Simulation summary

GGA-PBEsol predicts that the band of the O-H stretch of OH bonded to Hf (the 3rd highest in wavenumber of 3 such; one mode per cell) at the reacting site after the step O-Hf(C5H5)(OH)2* + H2O → O-Hf(OH)3* + CpH (earlier: HfCp(NMe2)3 binds at O-H and loses NMe2 as HNMe2, then H2O replaces the grafted group's NMe2 with OH, releasing HNMe2 (twice)) on hydroxylated (101) face of α-cristobalite SiO2 with 4.9 OH nm⁻² present as single silanols (1.6 nm² cell) (remark: such values missed their lab check in r2SCAN+rVV10; the product may have lower forms) has a harm. freq. of 3718 1/cm.